With DFT-PBE, we obtain for β-cristobalite SiO₂(110) surface (space group I4̄2d, No. 122) (7.1 Å thick) a mean distance to the nearest neighbour of 1.589 Å, a distance between the film's outermost nuclei of 6.460 Å and a shortest distance between two atoms of 1.527 Å. Calculations on the (010) surface of WMoC (space group Pna21) (6.1 Å film) with DFT-PBE yield a mean distance to the nearest neighbour of 2.079 Å, a distance between the film's outermost nuclei of 4.673 Å and a shortest distance between two atoms of 2.039 Å. Calculations on the (100) surface of BaZrGe2 (space group Pmn21) (3.9 Å film) with DFT (LDA) yield a mean distance to the nearest neighbour of 2.711 Å, a distance between the film's outermost nuclei of 2.706 Å and a shortest distance between two atoms of 2.484 Å. Calculations on V₂Mn₂O₇(110) surface (space group C2/m, No. 12) (15.0 Å thick) with DFT-PBEsol yield a mean distance to the nearest neighbour of 1.785 Å, a distance between the film's outermost nuclei of 14.23 Å and a shortest distance between two atoms of 1.713 Å. With DFT-PBEsol, we obtain for Al₄PtCoRu₂(110) surface (space group P4/mmm, No. 123) (10.5 Å thick) a mean distance to the nearest neighbour of 2.503 Å, a distance between the film's outermost nuclei of 8.618 Å and a shortest distance between two atoms of 2.388 Å. Calculations on VScC₂(112̄0) surface (space group R3̄m, No. 166) (7.7 Å thick) with DFT-PBE yield a mean distance to the nearest neighbour of 2.057 Å, a distance between the film's outermost nuclei of 6.288 Å and a shortest distance between two atoms of 1.917 Å. With PBE+D3(BJ), we obtain for a nanosheet of MoWS₃Se (space group Pm, No. 6) (1 ML) a mean distance to the nearest neighbour of 2.425 Å, a height between the outermost atoms of 3.302 Å, a lattice constant a of 3.185 Å and a lattice constant b of 5.516 Å. With DFT-PBEsol, we obtain for ZnFe₂LiAs₂(110) surface (space group Pmma, No. 51) (5.8 Å thick) (remark: doubtful) a mean distance to the nearest neighbour of 2.367 Å, a distance between the film's outermost nuclei of 5.087 Å and a shortest distance between two atoms of 2.239 Å. With DFT-PBE, we obtain for the (100) surface of monoclinic AlNbO4 (space group C2/m) (5.8 Å film) a mean distance to the nearest neighbour of 1.854 Å, a distance between the film's outermost nuclei of 4.078 Å and a shortest distance between two atoms of 1.817 Å. Calculations on AlGa₄P₂As₃(100) surface (space group I4̄m2, No. 119) (5.9 Å thick) with DFT-PBEsol yield a mean distance to the nearest neighbour of 2.388 Å, a distance between the film's outermost nuclei of 4.503 Å and a shortest distance between two atoms of 2.347 Å. Calculations on the (010) surface of Ti2N2O (space group Cmc21) (9.0 Å film) with DFT-PBEsol yield a mean distance to the nearest neighbour of 1.810 Å, a distance between the film's outermost nuclei of 8.722 Å and a shortest distance between two atoms of 1.750 Å. Calculations on cubic TiS₂(001) surface (space group Fd3̄m, No. 227) (9.6 Å thick) with DFT-PBE yield a mean distance to the nearest neighbour of 2.342 Å, a distance between the film's outermost nuclei of 7.767 Å and a shortest distance between two atoms of 2.293 Å.